First-principles data

Calculations on TaNb5C3 (Cm, No. 8) with GGA-PBEsol yield a formation energy of -0.57 eV per atom.